{"compound": "the aqueous cleavage of the Si-O bond of Si(OSiH3)3-OSiH3 (a cluster model of SiO2) by H2PO4⁻", "system": "3 further explicit waters, etchant at 1 mol/L, associative path", "method": "PBE0-D3(BJ)/SMD//B3LYP-D4", "remark": "this method missed its lab check; the change with temperature is unreliable", "log₁₀(k_TST/s⁻¹) per bond (80 °C, [etchant] = 1 M)": 2.0, "log₁₀(k_TST/s⁻¹) per bond (160 °C, [etchant] = 1 M)": 1.9}
{"compound": "aqueous etch step in which water, assisted by NH3, cleaves the Si-Si bond of the Si cluster model SiH(OH)2-SiH3", "system": "3 further explicit waters, etchant at 1 mol/L, associative path", "method": "DLPNO-CCSD(T)/CBS//B3LYP-D4 plus ωB97M-V/SMD solvation", "remark": "this method missed its lab check; the change with temperature is unreliable", "log₁₀(k_TST/s⁻¹) per bond (80 °C, [etchant] = 1 M)": 2.3}
{"compound": "HF2⁻-induced splitting of the Si–N bond of the water-solvated silicon nitride cluster Si(NH2)2(OH)-NHSiH3", "system": "2 further explicit waters, etchant at 1 mol/L, associative path", "method": "r²SCAN-D4/SMD//B3LYP-D4", "remark": "this method missed its lab check; the change with temperature is unreliable; probably overstates the barrier, as another protonated group would leave first; ωB97M-V's Si-N barriers are far below those from measured etch rates", "log₁₀(k_TST/s⁻¹) per bond (80 °C, [etchant] = 1 M)": 2.7}
{"compound": "Si–H bond-breaking reaction of Si(SiH3)(SnH3)(OH)–H, a cluster model for SiGeSn, with HF2⁻(aq)", "system": "3 further explicit waters, etchant at 1 mol/L, associative path", "method": "PBE0-D3(BJ)/SMD//B3LYP-D4", "remark": "this method missed its lab check; the change with temperature is unreliable", "log₁₀(k_TST/s⁻¹) per bond (80 °C, [etchant] = 1 M)": 2.0}